First-principles data

## Ca-Ti-Cu compound CaTi2Cu3 (P4/mmm)
SevenNet-0 (machine-learned potential) results
remark: without LO-TO splitting
maximum zone-center phonon frequency (no LO-TO splitting): 226 cm⁻¹

## MgTe (F-43m), -1% biaxial strain in the (111) plane
PET-OMAD-S (machine-learned potential) results
strain energy: 1.124 meV per atom
average of the two in-plane principal stresses (tension taken as positive): -0.545 GPa

## barium silver telluride BaAg2Te2 (P-3m1)
DFT-PBEsol results
computed band-gap energy: 0.88 eV

## Ti-Zn compound Ti4Zn (I4/mmm)
optPBE-vdW results
mean density of states in a window of roughly ±0.4 eV centred on E_F: 1.283 states/eV per atom

## Zr2NbIr2 (Immm)
PBEsol+DMFT results
maximum long-time d-shell magnetic moment in the paramagnetic phase: 0.107 μ_B
max. d-shell μ_inst: 1.706 μ_B
quasiparticle mass renormalization: 1.024

## SrPtSb2 (Cmmm)
DFT-r2SCAN results
volume per atom: 27.4 Å³/atom

## yttrium zirconium nitride YZr3N4 (Pm-3m)
PET-OMAD-S (machine-learned potential) results
remark: without LO-TO splitting
maximum zone-center phonon frequency (no LO-TO splitting): 562 cm⁻¹

## nickel indium antimonide Ni2InSb (P-6m2)
DFT-r2SCAN results
ρ(300 K): 7.5 μΩ·cm

## francium cesium platinum hydride Fr3CsPt2H4 (Amm2), -1.5% biaxial strain in the (100) plane
DFT-PBEsol results
volume per atom: 25.0 Å³/atom

## AgSeO3 (P21/m)
MACE-MPA-0 (machine-learned potential) results
lowest zone-center optical phonon frequency (negative if imaginary): -171.8 cm⁻¹

## Nb5Cr (Cmmm), -3.6% biaxial strain in the (010) plane
DFT (LDA) results
remark: doubtful: the average over energy may be far from the value at the Fermi level itself, and can even change the other way
mean density of states in a window of roughly ±0.2 eV centred on E_F: 1.248 states/eV per atom

## Ti2VMoN4 (P-6m2)
DFT-r2SCAN results
calculated density: 6.546 g cm⁻³
⟨d_NN⟩: 2.117 Å
unit-cell edge length a: 2.838 Å
lattice parameter c: 10.86 Å
mean distance d_avg of the 6 nearest atoms from the V site: 2.086 Å

## indium gallium aluminum arsenide InGaAlAs3 (Pmm2)
DFT-r2SCAN results
unit-cell edge length a: 4.109 Å
cell length b: 12.34 Å
lattice parameter c: 5.815 Å
calculated density: 4.913 g cm⁻³
⟨d_NN⟩: 2.486 Å

## In2CuGa3O6 (C2/m)
DFT-r2SCAN results
mean density of states in a window of roughly ±0.4 eV centred on E_F: 0.205 states/eV per atom
highest Γ-point phonon frequency of the simulation cell: 646.8 cm⁻¹
enthalpy of mixing ΔH_mix from the R-3m end members CuGaO2 and InGaO2: 86.96 meV per atom

## Zn3Si (Pmm2)
DFT-HSE06 results
formation energy per atom: 0.25 eV atom⁻¹

## Au-Cu-Zn compound AuCu3Zn4 (P4/mmm), +1.5% shear strain between [100] and [001]
DFT-r2SCAN results
mean density of states in a window of roughly ±0.2 eV centred on E_F: 0.241 states/eV per atom
strain energy: 0.840 meV per atom
σ_shear: 1.325 GPa

## potassium cadmium antimonide KCdSb (P4/nmm)
DFT (LDA) results
formation energy per atom: -0.42 eV atom⁻¹

## In5PAs4 (I-4m2)
DFT-PBEsol results
remark: without LO-TO splitting
maximum zone-center phonon frequency (no LO-TO splitting): 300 cm⁻¹

## TaMnFeSn (F-43m)
optPBE-vdW results
formation energy per atom: -0.09 eV atom⁻¹

## Ti2Na2RbCsO6 (Amm2)
SCAN results
remark: doubtful: it includes the strain energy of another functional's geometry
enthalpy of mixing ΔH_mix from the Cmcm end members CsNaTiO3 and RbNaTiO3: 3.020 meV per atom

## scandium gallium aluminum nitride ScGaAlN3 (I4mm), +1.5% biaxial strain in the (110) plane
DFT-r2SCAN results
remark: without LO-TO splitting
maximum zone-center phonon frequency (no LO-TO splitting): 716 cm⁻¹

## Ag2BaGeS2Te2 (C2)
DFT (LDA) results
computed band-gap energy: 0.31 eV

## lithium silver gallium sulfide LiAgGa2S4 (I-4), on the lattice of LiAgGa2Se4
DFT-r2SCAN results
lowest zone-center optical phonon frequency (negative if imaginary): 49.81 cm⁻¹
average high-frequency dielectric constant: 5.242
n_∞ (orientational average): 2.290

## SiGe3C4 (P-43m)
PET-OMAD-S (machine-learned potential) results
formation energy per atom: 0.21 eV atom⁻¹

## TiLuSbO6 (P312)
r²SCAN+D3(BJ) results
lowest zone-center optical phonon frequency (negative if imaginary): 103.5 cm⁻¹
average high-frequency dielectric constant: 4.423
n_∞ (orientational average): 2.103
optical anisotropy Δn (n_e − n_o): -0.215

## Ga2AlP2As (I-4m2), -2.25% biaxial strain in the (001) plane, other dimensions held
DFT (LDA) results
strain energy: 13.76 meV per atom
average of the two in-plane principal stresses (tension taken as positive): -4.872 GPa

## strontium magnesium telluride SrMgTe2 (R-3m)
DFT-r2SCAN results
electron effective mass m*: 0.38 m_0

## yttrium palladium arsenide YPdAs (F-43m)
DFT-r2SCAN results
calculated density: 7.014 g cm⁻³
⟨d_NN⟩: 2.749 Å
unit-cell edge length a: 6.349 Å
mean distance d_avg of the 4 nearest atoms from the As site: 2.749 Å

## Ta-Mo-Ni compound Ta2Mo3Ni (R-3m)
EAM (force field) results
remark: doubtful: it relaxed to a cell whose proportions differ from the given one's by over 8%
volume per atom: 16.4 Å³/atom

## hcp iron
r²SCAN-L results
mean density of states in a window of roughly ±0.2 eV centred on E_F: 1.258 states/eV per atom
average Fermi velocity: 3.597 10⁵ m/s

## chromium gallium sulfide CrGa2S4 (P-3m1), +1.5% biaxial strain in the (0001) plane
rVV10 results
mean density of states in a window of roughly ±0.2 eV centred on E_F: 0.558 states/eV per atom
spin polarization P close to the Fermi level: 51.79 %
maximum local spin moment: 3.209 μ_B
strain energy: 2.770 meV per atom
average of the two in-plane principal stresses (tension taken as positive): 1.412 GPa

## cubic barium zirconate, +4.5% shear strain between [110] and [001]
DFT-HSE06 results
computed band-gap energy: 4.43 eV
observed: unstrained BaZrO3 (cubic perovskite, Pm-3m): band gap = 5.3 eV